Simulation summary

Ba2ScTiO6 (space group Fm-3m, cubic) was studied in SevenNet-l3i5 (machine-learned potential), where its bulk elastic modulus equals 142 GPa.